Calculated properties

When a surface O atom (bonded to 3 Al, and to Mg of the adsorbate; 2.6 Å below the adsorbate-free surface's top heavy atom; one of 2 alike) beside adsorbed MgCp2 (with a ligand detached from its metal) on amorphous Al$_2$O$_3$ surface with OH at an areal density of 7.2 nm⁻² (coverage 0.90 per nm²) is calculated with r2SCAN+rVV10 (remark: one small patch, and a learned potential made the glass; the surface is metastable, as it has a lower form; partly dissociated, with a bond stretched by over 18%; a bond of the surface opens), the smallest bond length d(O–Al) is 1.78 Å, the largest bond length d(O–Al) is 2.02 Å and the O–Mg(ads) bond length is 2.27 Å.